Simulation summary

In–P bond scission in aqueous In(OH)₂(H₂O)-PH₂, a molecular model of InP, by H2O with the aid of NH₃, 3 extra explicit H2O, [etchant] = 1 M, hydrolysis pathway
functional: LC-ωPBE-D3(BJ)/SMD//B3LYP-D4
remark: this method missed its lab check; includes the metal's uptake of water; the metal may hold too few waters
Gibbs energy of the first transition state relative to the separated reactants (H transfer, 25 °C): 60.3 kJ/mol

wet-chemical step in which aqueous HF₂⁻ breaks the Si-Br bond on post-halogen-etch silicon (modeled as the cluster Si(SiH₃)₃-Br), associative pathway, 4 additional explicit waters, etchant concentration 1 mol/L
functional: ωB97M-V/SMD//B3LYP-D4
remark: this method missed its lab check; no saddle was found, so a constrained structure stands in for it; in ωB97M-V/SMD it lies below a neighboring minimum, so is no barrier from that side
Gibbs energy of the first transition state relative to the separated reactants (Si-F forms, 25 °C): 14.9 kJ/mol

attack of HF₂⁻(aq) that breaks the Zr–O bond of Zr(OH)₃-OSi(OH)₃ (a cluster representing zirconium silicate), 3 additional explicit water molecules, 1 M etchant, pathway in which the metal first binds the incoming group
functional: r2SCAN-D4/SMD//B3LYP-D4
remark: this method missed its lab check; includes the metal's uptake of water; the metal may hold too few waters; forms with a further bridge, which can be much lower, were left out
Gibbs energy of the first transition state relative to the separated reactants (Zr-F forms, 25 °C): -31.0 kJ/mol

the aqueous cleavage of the Ge-O bond of GeF3-OSi(OH)3 (a cluster model of a silicate of Ge) by HCl, 3 further explicit waters, etchant at 1 mol/L, its parts already together, associative path
functional: LC-ωPBE-D3(BJ)/SMD//B3LYP-D4
remark: this method missed its lab check; no saddle was found, so a constrained structure stands in for it
Gibbs energy of the first transition state relative to the separated reactants (Ge-Cl forms, 25 °C): 20.9 kJ/mol

combined attack of HF and H₃O⁺ on a Sn(OH)F₂-OSn(OH)₃ cluster representing SnO₂ with Sn–O bond rupture in aqueous medium, microsolvated by 3 additional H2O, c(preassociated etchant) = 1 mol/L, entering ligand first adds to the metal center
functional: ωB97M-V/C-PCM//B3LYP-D4
remark: this method missed its lab check; the vibrations don't confirm a saddle; includes the metal's uptake of water; the metal may hold too few waters; forms with a further bridge, which can be much lower, were left out
Gibbs energy of the first transition state relative to the separated reactants (Sn-F forms and H transfer, 25 °C): -114.8 kJ/mol

cleavage of the Si–Ge bond by HF in water for the SiH(GeH₃)F-GeH₃ cluster model of SiGe, associative pathway, 3 additional explicit waters, etchant concentration 1 mol/L
functional: ωB97M-V/SMD//B3LYP-D4
remark: this method missed its lab check; in ωB97M-V/SMD it lies below a neighboring minimum, so is no barrier from that side
Gibbs energy of the first transition state relative to the separated reactants (Si-F forms and H transfer, 25 °C): 28.0 kJ/mol
Gibbs energy of the third transition state relative to the separated reactants (H transfer, 25 °C): 49.8 kJ/mol

Si–Ge bond cleavage in SiH(GeH₃)(OH)-GeH₃ (a cluster model of SiGe) by aqueous F⁻ in the presence of NH₄⁺, associative route in 1 M pre-associated etchant with 3 extra explicit solvent waters
functional: ωB97M-V/SMD//B3LYP-D4
remark: this method missed its lab check; no saddle was found, so a constrained structure stands in for it
Gibbs energy of the first transition state relative to the separated reactants (Si-F forms, 25 °C): 29.9 kJ/mol

Ge-Si bond breaking by NH₂O⁻(aq) in SiGe modeled as a GeH₃-SiH₃ cluster, 3 extra explicit H2O, [etchant] = 1 M, direct route, no adduct
functional: ωB97M-V/SMD//B3LYP-D4
remark: this method missed its lab check; no saddle was found, so a constrained structure stands in for it
Gibbs energy of the first transition state relative to the separated reactants (Ge-O forms and Ge-Si breaks, 25 °C): 101.4 kJ/mol